[DFT-PBEsol] SnRaF6 in R-3, rhombohedral, (11-20) face, 7.6 Å thick film: surface energy = 0.2 J/m2
[DFT-PBEsol] MgLaSc2Pd4 in R-3m, (11-20) surface, 4.6 Å film: surface energy = 1.1 J/m2
[DFT (LDA)] manganese aluminum (MnAl) in P4/mmm, tetragonal, (101) face, 8.5 Å thick film (remark: doubtful: it includes the strain energy of another functional's geometry): surface energy = 2.1 J/m2
[DFT-PBEsol] BaLaCuS3 in P21/m, (010) surface, 8.1 Å film: surface energy = 0.7 J/m2